- TiVRhPt (Pmmm): r²SCAN+SOC (remark: doubtful: it includes the strain energy of another functional's geometry) energy of mixing from V2RhPt and Ti2RhPt in the P4/mmm structure 27.21 meV/atom